Simulation summary

Compound & Case & Functional & Remark & Outward translational energy of desorbed HfBrO(OH)$_2$ (estimated, 17.35 eV recoil) [eV] & Outward translational energy of desorbed HfBrO(OH)$_2$ (estimated, 18.3 eV recoil) [eV] & Outward translational energy of desorbed HfBrO(OH)$_2$ (estimated, 28.47 eV recoil) [eV] \\
\hline
Br-substituted a-HfO$_2$ that started with 6.7 OH per nm², with 1.7 Br per nm² replacing OH & recoil ejection of HfBr from the surface, outward momentum normal to the surface imparted to the entire HfBr moiety, attached via 5 Hf–O bonds with its Hf lying 2.58 Å beneath the topmost atom, 1.19 nm² simulation cell, 0 K & r2SCAN molecular dynamics & not checked against measurements; a learned potential made the glass & 0.47 & 1.20 & 10.85 \\